With r²SCAN, we obtain for PdAgCuS4 (Imma, No. 74) a density of 5.158 g/cm³, a mean distance to the nearest neighbour of 2.351 Å, a lattice constant a of 6.702 Å, a lattice constant b of 7.098 Å, a lattice constant c of 10.99 Å and a mean distance from the S site to its first shell of neighbours of 2.382 Å. With GGA-PBEsol, we obtain for CuGa2Te4 (P-42m, No. 111) (remark: without LO-TO splitting) a highest zone-center phonon frequency of 226 cm-1. With GGA-PBEsol, we obtain for HfZr2S4Se2 (P-3m1, No. 164) a mean electron effective mass of 0.53 m_e. Calculations on Cr7S8 (C2/m, No. 12) with GGA-PBEsol (remark: not the ground state) yield a net magnetic moment of 1.11 μB/atom. Calculations on Ge7Si6C3 (R3m, No. 160) (pressurized to 12 GPa) with GFN1-xTB (tight binding) yield a density of states within about 0.4 eV of the Fermi level of 0.138 states/eV per atom. With GGA-PBEsol, we obtain for Ta6MoW4Ni (Imm2) a volume of 16.1 Å³/atom. With GGA-PBEsol, we obtain for K3RbPbP2 (R3m, No. 160) a volume of 38.3 Å³/atom. With TPSS, we obtain for VPd3 (Pm-3m) (+3% uniaxial strain along [001]) a density of states within about 0.2 eV of the Fermi level of 1.049 states/eV per atom, a spin polarisation near the Fermi level of 83.83 %, a largest spin moment on one atom of 1.374 μB, an energy relative to the unstrained cell of 5.685 meV/atom and a uniaxial stress, positive in tension of 4.368 GPa. Calculations on Pb6Mg2TeSSe6 (I4mm, No. 107) with SevenNet-0 (machine-learned potential) (remark: without LO-TO splitting) yield a highest zone-center phonon frequency of 244 cm-1. Calculations on Zn2VSe4 (I-4) with MACE-MPA-0 (machine-learned potential) yield a lowest optical phonon at the zone centre (negative if imaginary) of 62.70 cm⁻¹. With r²SCAN, we obtain for Fe7Mn3 (P3m1, No. 156) ([0001], [11-20] shear strain component = +2.25%) a density of states within about 0.2 eV of the Fermi level of 1.194 states/eV per atom, an energy relative to the unstrained cell of 2.690 meV/atom and a shear stress of 3.784 GPa. With DD-RSH-CAM, we obtain for C2H6N4Se2 (P21/c) (at 1.5 GPa) a theoretical smallest direct gap of 2.887 eV. With LDA, we obtain for Sc2Rh4Pd2B (I4/mmm, No. 139) (remark: doubtful: it includes the strain energy of another functional's geometry) a formation energy of -0.79 eV/atom. Calculations on CoIrAgAl3 (I4/mmm, No. 139) with PET-OMat-S (machine-learned potential) yield an elastic constant C44 of 65.95 GPa, a Poisson's ratio (Hill average) of 0.320, a longitudinal speed of sound in a polycrystal of 5.012 km/s, a transverse speed of sound in a polycrystal of 2.578 km/s and an elastic Debye temperature of 355.6 K. With GGA-PBEsol, we obtain for URhGa5 (P4/mmm, No. 123) (+1.6% [100] uniaxial strain) a density of states within about 0.2 eV of the Fermi level of 0.631 states/eV per atom, an energy relative to the unstrained cell of 2.753 meV/atom and a uniaxial stress, positive in tension of 3.120 GPa. With SCAN, we obtain for RbTlCu2H4 (F-43m, No. 216) a theoretical band gap of 1.53 eV.